Crystal	Case	Theory	Result
gaseous MnBr(CO)5	-	PBE0-D3(BJ)	Mn-Br bond distance, center to ligand 2.494 Å; shortest center-to-ligand Mn-C distance 1.797 Å; largest Mn-C separation between central Mn and a ligand C 1.856 Å; IAO partial charge of the central Mn atom 0.46 e; QTAIM charge on the central Mn 1.03 e
gaseous MnBr(CO)4⁻	doublet, anion of: bromotetracarbonylmanganese	ωB97X-D3(BJ)	r(Mn-Br) 2.481 Å; shortest Mn–C bond length (central atom to ligand) 1.791 Å; longest Mn–C distance from the central atom to a ligand 1.843 Å; min ∠Br-Mn-C 87 °; widest angle at manganese between Mn–Br and Mn–C bonds 132 °; minimum C-Mn-C angle 91 °